Simulation summary

[r2SCAN shifted to the HSE06 gap] Na3CeY2S6 (C2/m): n_∞ = 2.05, electronic part of the relative permittivity (ε_el) = 4.20, index of refraction at 589 nm = 2.11, long-wavelength Δn = 0.094, Δn(589 nm) = 0.108, V_d = 25
[r2SCAN+U shifted to the HSE06 gap] Ca₃Fe₂TiO₈ (P2₁): n_∞ = 2.08, electronic part of the relative permittivity (ε_el) = 4.33, index of refraction at 589 nm = 2.16, long-wavelength Δn = 0.020, Δn(589 nm) = 0.024, V_d = 19
[r2SCAN shifted to the HSE06 gap] BaHg(SeO3)2 (R-3): n_∞ = 1.90, electronic part of the relative permittivity (ε_el) = 3.60, index of refraction at 589 nm = 1.94, long-wavelength Δn = 0.142, Δn(589 nm) = 0.153, V_d = 30
[r2SCAN shifted to the HSE06 gap] KHgBe₂F₈ (C2/m): n_∞ = 1.92, electronic part of the relative permittivity (ε_el) = 3.70, index of refraction at 589 nm = 1.18, long-wavelength Δn = 0.122, Δn(589 nm) = 0.894, energy at which direct absorption first reaches 1 per micrometre = 1.16 eV
[r2SCAN shifted to the HSE06 gap] Sr₃Cu₂O₄Cl₂ (I4/mmm): n_∞ = 2.12, electronic part of the relative permittivity (ε_el) = 4.48, index of refraction at 589 nm = 2.27, long-wavelength Δn = 0.405, Δn(589 nm) = 0.581, energy at which direct absorption first reaches 1 per micrometre = 3.39 eV
[r2SCAN+rVV10 shifted to the HSE06 gap] C17H16ClN2O2P (P-1): n_∞ = 1.77, electronic part of the relative permittivity (ε_el) = 3.14, index of refraction at 589 nm = 1.82, long-wavelength Δn = 0.241, Δn(589 nm) = 0.267, V_d = 21
[r2SCAN+rVV10 shifted to the HSE06 gap] BaIn2P2 (P2/m): n_∞ = 3.24, electronic part of the relative permittivity (ε_el) = 10.5, index of refraction at 589 nm = 3.97, long-wavelength Δn = 0.113, Δn(589 nm) = 0.254, energy at which direct absorption first reaches 1 per micrometre = 1.59 eV
[r2SCAN shifted to the HSE06 gap] CsZn4Sb3O12 (R3): n_∞ = 1.90, electronic part of the relative permittivity (ε_el) = 3.62, index of refraction at 589 nm = 1.94, long-wavelength Δn = 0.005, Δn(589 nm) = 0.005, V_d = 31
[r2SCAN shifted to the HSE06 gap] CaMg₅S₆ (C2/m): n_∞ = 2.23, electronic part of the relative permittivity (ε_el) = 4.96, index of refraction at 589 nm = 2.30, long-wavelength Δn = 0.001, Δn(589 nm) = 0.002, V_d = 24
[r2SCAN+U shifted to the HSE06 gap] Ce3O4Br (Cmcm): n_∞ = 1.92, electronic part of the relative permittivity (ε_el) = 3.70, index of refraction at 589 nm = 1.96, long-wavelength Δn = 0.007, Δn(589 nm) = 0.011, V_d = 29
[r2SCAN+U shifted to the HSE06 gap] BaCaFe₄O₇ (Cc): n_∞ = 2.03, electronic part of the relative permittivity (ε_el) = 4.11, index of refraction at 589 nm = 2.14, long-wavelength Δn = 0.012, Δn(589 nm) = 0.060, energy at which direct absorption first reaches 1 per micrometre = 2.40 eV
[r2SCAN+rVV10 shifted to the HSE06 gap] C₁₂H₁₃ClO (Cc): n_∞ = 1.76, electronic part of the relative permittivity (ε_el) = 3.10, index of refraction at 589 nm = 1.83, long-wavelength Δn = 0.328, Δn(589 nm) = 0.410, V_d = 14